Calculations on hexagonal ordered GaSe0.5S0.5 in P-6m2 with PET-OMAD-S+D3(BJ) (machine-learned potential) yield a lowest ω_opt(Γ) (< 0 if imaginary) of 24.86 1/cm.